Calculated properties

At the DFT (r2SCAN) level, Co solute in Ta (Im-3m, #229) (remark: this method missed its lab check on differences between solutes) shows an equilibrium activation energy of diffusion by vacancies, from its most stable site of 4.38 eV. At the rev-vdW-DF2 level, adsorbed CH₃N on Al-terminated Al₃Ta(110) (remark: this method missed its lab check) shows a formation energy (against CH4(g), NH3(g) and H2(g)) of -0.02 eV. According to ωB97X-D3(BJ), gaseous SiMe3(OCH2CF3)⁺ (doublet, cation of: trimethyl(2,2,2-trifluoroethoxy)silane) has a highest Hirshfeld spin population on one methyl ligand of 0.65 and a Hirshfeld spin population on the 2,2,2-trifluoroethoxo ligand of 0.08. According to CCSD(T)//ωB97X-D3(BJ), the gas-phase dissociation NbH → Nb + H (remark: not checked against measurements) has a bond dissociation energy at 0 K of 2.69 eV. According to ωB97M-V/SMD//B3LYP-D4 with no outer waters, the aqueous conversion of [TiO(C2H3O2)(OH)2(H2O)2]⁻ (distorted octahedral, singlet, ligand bound by 1 carboxyl O) to [TiO(C2H3O2)(OH)2]⁻ (tetrahedral, singlet, ligand bound by 1 carboxyl O) (balanced by liquid water; ligand, in any protonation state: acetate) (remark: not checked against measurements) has a standard Gibbs energy change at 25 °C of -10.0 kJ/mol. At the one-shot HSE06 on r2SCAN+rVV10 orbitals and geometries level, a freestanding (001)-oriented rutile TiO₂ (P42/mnm) film 10 cation layers thick (double-sided adsorption, 4 NH₃ per side per (2×2) cell of 84 Å²) (remark: this method missed its lab check; sensitive to the arrangement of H; the k-mesh can miss a band edge) shows an ionisation energy (from the bulk band edge, mean of both faces) of 4.66 eV. At the r2SCAN+rVV10 level, regular Zn–O bond near the interface between amorphous InGaZnO₄ and amorphous HfO₂ on top of it (0.4 Å into the amorphous HfO2 from interface 1, total charge 0, reaction: among the atoms of Zn-O + HF, a step that breaks Ga-O, Ga-O, Zn-O, Zn-O, O-H, Hf-O and Hf-O and forms Zn-O, O-H and Hf-O) (remark: one path at one site in one model; a more direct path may be much lower; more than one step, with one saddle converged; not checked against measurements) shows a forward barrier of 1.87 eV and a reverse barrier of 2.02 eV. At the RPBE level, a normal Si-Si bond close to the Si(001)/SiO₂ interface in model 2 (1.9 Å into the Si from interface 1, total charge 0, reaction: Si-Si + H2 → Si-H + H-Si) (remark: one path at one site in one model; not checked against measurements) shows an energy of the initial state relative to the neutral site alone and H2 in the gas of 0.40 eV, an energy of the transition state relative to the neutral site alone and H2 in the gas of 2.21 eV and an energy of the final state relative to the neutral site alone and H2 in the gas of 0.52 eV. According to r2SCAN+rVV10, the reaction C3H9Si* + H2O → C3H10OSi + H* at a full inhibitor layer of (dimethylamino)trimethylsilane (bound by SiMe3(NMe2) + H* → SiC3H9* + C2H7N; 2.7 per nm²) on amorphous Al2O3 with 7.2 OH per nm² (1.11 nm² cell) (remark: one patch of a glass that a learned potential made; the slab has a lower form) has a Si-O distance at the transition state (a bond that the reaction forms) of 2.13 Å, a H-O distance at the transition state (a bond that the reaction forms, shorter of two) of 0.99 Å, a H-O distance at the transition state (a bond that the reaction forms, longer of two) of 1.10 Å, a O-H distance at the transition state (a bond that the reaction breaks, shorter of two) of 1.33 Å, a O-H distance at the transition state (a bond that the reaction breaks, longer of two) of 1.85 Å and a Si-O distance at the transition state (a bond that the reaction breaks) of 1.81 Å. According to RPBE//rev-vdW-DF2, Ru(CH₃CH)(ads) → Ru(ads) + CH₃CH(ads) on Ru(0001) has an activation barrier from the adsorbed reactant of 0.42 eV. At the HSE06 on r2SCAN geometries level, an O atom (of a hydroxyl; neighbours In at 2.12 Å (which has 5 O), In at 2.21 Å (6 O), Zn at 2.36 Å (5 O); H at 0.984 Å; 0.98 Å from the defect) at interstitial H (charge +1; as a hydroxyl; nearest metals Ga at 2.5 Å, In at 2.5 Å, In at 2.5 Å, Zn at 2.7 Å and In at 3.3 Å) in In-Ga-Zn oxide (amorphous, 4:1:1 metal atomic ratio) (remark: such values missed their lab check; a learned potential made the glass) shows a quadrupole coupling C_Q of ¹⁷O of -4.76 MHz and a field-gradient asymmetry η of 0.68. At the r2SCAN+rVV10 level, the reaction SiH3(NSi2H6) → SiH2(NSi2H6)* + H* on bare (111) face of copper (0.88 nm² surface unit cell) shows a Si-H distance at the transition state (a bond that the reaction breaks) of 1.85 Å, a lower bound on the transition state's imaginary frequency of 401 cm-1 and a zero-point correction to the transition-state energy (relative to the separated reactants) of -0.16 eV.